diamond cubic silicon, S(Si)-C(Si) pair, charge +1, C3v symmetry, local vibrational mode: the only one, 2-fold degenerate; DFT-r2SCAN; harmonic wavenumber 726 cm-1; harmonic wavenumber (64-site cell, one k-point) 725 cm-1; harmonic wavenumber (¹³C in place of ¹²C at the defect's C) 703 cm-1
amorphous In-Ga-Zn-O (In:Ga:Zn = 3:1:1), Ga atom (neighbours O at 1.86, 1.87, 1.93, 1.98 and 2.05 Å; nearest metal In at 3.00 Å), defect-free, quenched sample 2; HSE06 ΔSCF on r²SCAN geometries (remark: not checked against measurements; a learned potential made the glass); core-level Ga 2p binding-energy shift (relative to its element's mean in the defect-free film) -0.26 eV
the gas-phase reaction BCl2(OEt) → BCl(OEt) + Cl; PBE0-D3(BJ) (remark: not checked against measurements); bond dissociation enthalpy at 298 K 494.8 kJ/mol; reaction entropy at 298 K and 1 bar 146 J/(mol K)
the reaction TiCpCl3* + Al* → TiCpCl2* + AlCl* on Al-terminated Al3Ti(110); harmonic transition-state theory on optB88-vdW//rev-vdW-DF2 (remark: the same calculation in rev-vdW-DF2 missed its lab check on barriers; a lower path, on which other bonds change too, may exist; a lower minimum lies just before the saddle); log10 of the forward rate constant in s⁻¹ (200 °C, per site at unit coverages) 6.7; log10 of the forward rate constant in s⁻¹ (300 °C, per site at unit coverages) 7.6; log10 of the forward rate constant in s⁻¹ (400 °C, per site at unit coverages) 8.2
isolated system of one neutral phosphorus atom and one neutral yttrium atom, lowest electronic state found, spin-unrestricted; scalar-relativistic LDA (remark: unlike r2SCAN's); net number of unpaired spins (1.3 Å apart) 0.00; net number of unpaired spins (1.4 Å apart) 0.00
the reaction Ru(tmm)(CO)3* + O* → Ru(tmm)(CO)2* + CO2* on Ru(0001), tmm: trimethylenemethane; r²SCAN+rVV10//rev-vdW-DF2 (remark: this method puts whole depositions too far uphill); reaction energy (each species adsorbed separately) 0.66 eV
ZnO(101̄0)-supported Ag_4 (clean surface, wurtzite phase), unreacted with the surface; DFT-PBEsol (remark: the same calculation in r2SCAN+rVV10 missed its lab check); energy of the heaped or upright form less the flat-lying form 0.50 eV
cubic cobalt monosilicide in P2₁3, Ar(Co); DFT-r2SCAN (remark: not checked against measurements); formation energy relative to that of Ar's most stable site (extreme Co-rich limit, where a native defect costs no energy) 3.07 eV; formation energy relative to that of Ar's most stable site (extreme Si-rich limit, where a native defect costs no energy) 0.00 eV; formation energy relative to that of Ar's most stable site (chemical potentials midway between their two extremes) 1.39 eV